[transition-state theory on r2SCAN+rVV10] Ru (0001), bare, reaction HfCl4 → HfCl3* + Cl* at a full inhibitor layer of 1-hexyne (bound by BuCCH → C6H9* + ½ H2; 6.3 per nm²), 1.57 nm² surface unit cell, gas-phase pressure of 10 Pa (remark: not checked against measurements; from a constrained structure, not a true saddle; the final products' energy is unknown; the inhibitors move aside, over an unknown barrier; with estimated vibrations): log10 of net reaction events per site per second at 150 °C, disregarding competing reactions = -73.2, log10 of net reaction events per site per second at 250 °C, disregarding competing reactions = -59.4, log10 of net reaction events per site per second at 350 °C, disregarding competing reactions = -49.9
[transition-state theory on rev-vdW-DF2//r2SCAN+rVV10] amorphous Al2O3 with 7.2 OH/nm², reaction [C6H5O]* + MoO2Cl2 → Cl* + [C6H5O]MoO2Cl at a full inhibitor layer of phenol (bound by phenol + OH* → C6H5O* + H2O; 3.6 per nm²), 1.11 nm² surface unit cell, gas-phase pressure of 10 Pa (remark: not checked against measurements; from a constrained structure, not a true saddle; one patch of a glass that a learned potential made; the products lie above the transition state; the slab has a lower form; with estimated vibrations): log10 of net reaction events per site per second at 250 °C, disregarding competing reactions = -4.1, log10 of net reaction events per site per second at 400 °C, disregarding competing reactions = -3.5, log10 of net reaction events per site per second at 550 °C, disregarding competing reactions = -3.0
[transition-state theory on r2SCAN+rVV10] amorphous Si3N4 surface with 4.3 NH2 nm⁻² and 4.3 NH nm⁻², reaction [C4H11O3Si]* + Ru(tmm)(CO)3 → [C4H11O3Si]Ru(tmm)(CO)2* + CO (Ru(tmm)(CO)3 = tricarbonyl(trimethylenemethane)ruthenium) at a full inhibitor layer of butyltrihydroxysilane (bound by Si(nBu)(OH)3 + NH2* → SiC4H11O3* + NH3; 3.4 per nm²), 1.16 nm² surface unit cell, gas-phase pressure of 10 Pa (remark: not checked against measurements; its edge-sharing tetrahedra may be unusually reactive; one patch of a glass that a learned potential made; the slab has a lower form; with estimated vibrations): log10 of net reaction events per site per second at 150 °C, disregarding competing reactions = -19.3, log10 of net reaction events per site per second at 250 °C, disregarding competing reactions = -15.7, log10 of net reaction events per site per second at 350 °C, disregarding competing reactions = -13.2
[transition-state theory on r2SCAN+rVV10] amorphous SiO2 with 4.1 OH/nm², reaction O-H* + Hf(OiPr)4 → O-Hf(OiPr)3* + iPrOH (Hf(OiPr)4 = tetraisopropoxohafnium) at a full inhibitor layer of acetic acid (bound by AcOH + OH* → C2H3O2* + H2O; 3.4 per nm²), 1.45 nm² surface unit cell, gas-phase pressure of 10 Pa (remark: not checked against measurements; from a constrained structure, not a true saddle; one patch of a glass that a learned potential made; the separated products may be too high; the slab has a lower form; the true top may be higher; with estimated vibrations): log10 of net reaction events per site per second at 150 °C, disregarding competing reactions = 3.4, log10 of net reaction events per site per second at 250 °C, disregarding competing reactions = 2.0, log10 of net reaction events per site per second at 350 °C, disregarding competing reactions = 0.8